| Formula | Symmetry | Case | Method | Remark | Result |
|---|---|---|---|---|---|
| ScZr2InN | P4/mmm | neutral V_Zr defect, 30-site supercell, all Δμ = 0 relative to the elemental phases | OFR2 | doubtful: it includes the strain energy of another functional's geometry | formation energy 1.4 eV |
| tetragonal BaO2 | - | (100) surface plane, film thickness 20.8 Å | HSE06 | - | computed band gap 3.0 eV |
| B2 USb | - | (110) surface plane, film thickness 10.4 Å | HSE06 | - | work function 4.0 eV |
| Ba2IrBiO6 | P-1 | - | HSE06 | doubtful | net magnetic moment 0.2 μB per atom |
| Ca3Au8Si3 | P-1 | Ag substituting for Au (site 4 of 4), 1 in 16 | SevenNet-l3i5 (machine-learned potential) | - | substitution energy 0.3 eV |
| Ga6As4PSb | P1 | - | HSE06 | - | computed band gap 0.8 eV |
| hP12-WB2 | P63/mmc | Fe_W defect, substitution level 1/16 | r2SCAN+rVV10 | - | substitution energy 1.0 eV |
| GaSF | R3m | isolated sheet, number of layers: 1 | HSE06+D3(BJ) | - | computed smallest direct gap 4.769 eV |